First-principles data

At the r2SCAN+U level, ZnCo(PO4)(OH) [P-1] shows a shortest H–O bond length of 0.97 angstrom, a shortest P–O bond length of 1.53 angstrom, a shortest Zn–O bond length of 1.90 angstrom and a shortest Co–O bond length of 2.07 angstrom. At the r2SCAN+U and HSE06 level, melilite Sr<sub>2</sub>CoGe<sub>2</sub>O<sub>7</sub> (remark: signs depend on the cell's orientation) shows a piezo constant e14 of 0.13 C m⁻² and a piezo constant e36 of -0.04 C m⁻². At the r2SCAN + SOC level, Ag<sub>2</sub>HgGeTe<sub>2</sub>S<sub>2</sub> [Fmm2] (remark: The undoped crystal's own electrons and holes change the coefficient by 10 μV/K or more up to 10¹⁹ per cm³ at 300 K, up to 10²⁰ at 600 K and up to 10²⁰ at 900 K, and the second set's often at heavier doping and lower temperature too. Those values, of which some even have their sign reversed, hang on the overlap, and on giving electrons and holes the same relaxation time. r2SCAN can close a real gap. HSE06 gives these bands a gap of 0.43 eV) shows an intrinsic c-axis conductivity normalised by the relaxation time τ at 300 K of 0.51 ×10¹⁸ per Ω m s, an intrinsic c-axis conductivity normalised by the relaxation time τ at 600 K of 1.5 ×10¹⁸ per Ω m s and an intrinsic c-axis conductivity normalised by the relaxation time τ at 900 K of 2.9 ×10¹⁸ per Ω m s. At the r2SCAN level, CuGeON [Pmc2<sub>1</sub>] (600 K) shows a frequency below which phonons contribute 50% of κ<sub>L</sub> in 100 nm grains of 90 cm⁻¹ and a frequency below which phonons contribute 90% of κ<sub>L</sub> in 100 nm grains of 260 cm⁻¹. At the r2SCAN level, NaTlF4 [P3121] shows a powder d<sub>eff</sub> of 0.02 pm/V, a max. d<sub>SHG</sub> (all polarizations parallel) of 0.03 pm/V and a nonlinear optical Miller delta δ<sub>M</sub> of 0.004 pm/V. According to r2SCAN+rVV10, TlGdTe<sub>2</sub> [R-3m] has a thallium phonon band centre of 43 cm⁻¹, a gadolinium phonon band centre of 94 cm⁻¹ and a tellurium phonon band centre of 93 cm⁻¹. According to HSE06 + SOC, hole carriers in ZrTeO<sub>5</sub> [C2/c] has a (PF/τ)_max (300 K) of 6.4 ×10¹⁰ W/(m K² s), a (PF/τ)_max (600 K) of 17 ×10¹⁰ W/(m K² s) and a (PF/τ)_max (900 K) of 27 ×10¹⁰ W/(m K² s). According to r2SCAN, ordered ZnSe<sub>0.5</sub>S<sub>0.5</sub> [R3m] (300 K) has a frequency below which phonons contribute 50% of κ<sub>L</sub> in 100 nm grains of 65 cm⁻¹ and a frequency below which phonons contribute 90% of κ<sub>L</sub> in 100 nm grains of 119 cm⁻¹. According to r2SCAN, AgRhS<sub>2</sub> [R-3m] has an electron polaron coupling constant α of 0.017, a conduction-band polaron binding energy of 0.64 meV, a m*<sub>pol</sub> (electron) of 0.30 m0, a hole polaron coupling constant (Froehlich alpha) of 0.035, a polaron binding energy E<sub>p</sub> (holes) of 1.3 meV and an effective LO phonon energy ħω_LO of 36 meV. According to r2SCAN, ordered Ba<sub>1.5</sub>Sr<sub>0.5</sub>Si [Pmc2<sub>1</sub>] has a mean optical dielectric constant of 15.21. According to r2SCAN, Mg<sub>3</sub>CrN<sub>4</sub> [Pmn2<sub>1</sub>] has a mean onsite force constant of the magnesium atoms of 167 N/m, a mean onsite force constant of the chromium atoms of 713 N/m and a mean onsite force constant of the nitrogen atoms of 280 N/m. At the r2SCAN level, Zr<sub>5</sub>CuSn<sub>3</sub> [P6<sub>3</sub>/mcm] shows a mean onsite force constant of the zirconium atoms of 134 N/m, a mean onsite force constant of the copper atoms of 64 N/m and a mean onsite force constant of the tin atoms of 139 N/m.